Calculated properties

compound, symmetry, theory, remark, result
Co3Sb4, C2/m, r2SCAN+rVV10, -, density 8.70 g/cm³; cohesive energy 3.75 eV/atom; states at Fermi level 0.637 per eV per atom
Ti3MnC4, Pm-3m, r²SCAN, the magnetic order is undecided, net moment 0.4 μB/atom
MgMnGe2O6, P-3m1, r2SCAN+U, -, density 4.96 g/cm³; energy above competing phases 175 meV/atom
NbTc2Sb, #225, r²SCAN, -, bulk modulus 241 GPa